DFT results

- isolated slab with 8 metal-atom layers built from bulk P42/nmc ZrO₂ in the (112) orientation, Miller indices referred to a 3.6 × 3.6 × 5.2 Å cell, 4 H₂O adsorbed per 37 Å² surface cell on each side: r²SCAN on r²SCAN+rVV10 geometries (remark: the same calculation in r2SCAN+rVV10 missed its lab check; the bare film is only metastable; it may have no barrier to the lower form; only metastable) adsorption energy per H₂O relative to the bare film (negative if favorable) -1.307 eV
- isolated slab with 6 metal-atom layers built from bulk P42/nmc Hf₀.₅Zr₀.₅O₂ in the (001) orientation, hkl for a 3.6 × 3.6 × 5.2 Å cell, Hf/Zr planes alternating, 2 × (O → 2 F) per face per 26 Å²: HSE06 on r²SCAN+rVV10 geometries (remark: not checked against measurements; the bare film is only metastable; it may have no barrier to the lower form; only metastable) energy of the exchange reaction between the bare film and HF, evolving H₂O, per O replaced by 2 F (negative if exothermic) -1.709 eV, ionisation energy change ΔIE from the bare film (bulk band-edge reference, two-face average) 0.57 eV
- a free-standing (101) film of 5 cation layers cut from tetragonal (P42/nmc) HfO2, indexed on a 3.6 × 3.6 × 5.2 Å cell, with 1 × (O replaced by 2 Cl) on each face per 45 Å² cell: r²SCAN+rVV10 (remark: not checked against measurements; the bare film is only metastable) energy of the exchange reaction between the bare film and HCl, evolving H₂O, per O replaced by 2 Cl (negative if exothermic) -2.278 eV, ionisation energy change ΔIE from the bare film (bulk band-edge reference, two-face average) 1.01 eV